Computed values

Compound  Space group  Functional  Heat of formation [eV/atom]
Sn2K2CS  P3m1, no. 156  SevenNet-l3i5 (machine-learned potential)  0.03
GaIn4SbAs4  I-4m2, no. 119  PBE  -0.22